compound  symmetry  theory  formation energy [eV/atom]
Ag2HgTiO4  #164  DFT-PBEsol  -1.0
ordered BiTe0.5Se0.5  #156  rVV10  -0.3
MgZn5O6  #146  DFT-PBEsol  -1.7
CuCoAl2  #225  DFT-PBE  -0.4